* bare W(110) surface, surface W atom (bonded to 10 W, and to Si and Cl of the adsorbate; 0.1 Å above the adsorbate-free surface's top heavy atom) beside reacted SiH3Cl (split into SiH3 (on W) and Cl (on W)), at a coverage of 0.88/nm²: r2SCAN ΔSCF on r2SCAN+rVV10 geometries (remark: its lab check passed, but had no case like this; other products may be lower) W 4f7/2 core-level binding energy relative to EF (calibrated against one experimental peak) 31.22 eV, W 4f7/2 binding energy shift relative to the substrate peak -0.17 eV, W 4f7/2 core-level shift excluding final-state screening, relative to the same line of the substrate -0.05 eV, core-hole screening contribution to the W 4f7/2 BE shift relative to the substrate signal -0.12 eV